Simulation summary

Formula; Symmetry; Functional; Mean atomic volume [Å³/atom]
orthorhombic Au₄Ni₃La₂; Fmmm; HSE06; 18.3
tetragonal Cu₈Ge; I4/mmm; MACE-MPA-0 (machine-learned potential); 12.3
monoclinic Sc₃YSi₆Ge₆; Cm; PET-OMat-S (machine-learned potential); 18.4
monoclinic Au₄Ag₃CuO₈; Pm; rev-vdW-DF2; 14.4
triclinic AlPd₅Ag; P1; r2SCAN; 15.0
cubic BiNb₆Sb; Pm3̄; PET-MAD-S 1.6 (machine-learned potential); 18.9
rhombohedral Hf₄TeS₃H₄Br₄; R3m; PET-OMat-S+D3(BJ) (machine-learned potential); 18.2
rhombohedral NiRuTa₂Si₂; R3m; MACE-MPA-0 (machine-learned potential); 16.3
Cu2ZnGeS4; Fmm2; HSE06; 18.8
Sb5Se5S2; C2/m; PET-OMat-S (machine-learned potential); 28.2
tetragonal Pd₂BaP₄; I4/mmm; r2SCAN; 19.9
Zr4Ta2SiC4; C2/m; BEEF-vdW; 14.7